First-principles data

ωB97X-D3(BJ) run on gaseous ZnCl2(thf)⁺, doublet, cation of: dichloro(tetrahydrofuran)zinc finished: zero-point energy = 3.321 eV